DFT results

- amorphous InGaZnO4, Zn atom (neighbours O at 1.92, 1.96 and 2.01 Å; H at 1.74 Å; nearest metal In at 3.09 Å; 1.74 Å from the defect) at an O vacancy holding one H (charge +1; as H on metal; the missing O was bonded to 3 In and 1 Zn; nearest metals Zn at 1.9 Å, In at 2.0 Å, In at 2.4 Å, In at 2.4 Å and Ga at 3.5 Å): LAK ΔSCF on r2SCAN geometries (remark: not checked against measurements; a learned potential made the glass; without the cell's charged background, about 0.2 eV higher per unit of positive charge) XPS chemical shift ΔE_b of the Zn 2p level relative to its mean in the defect-free film 1.12 eV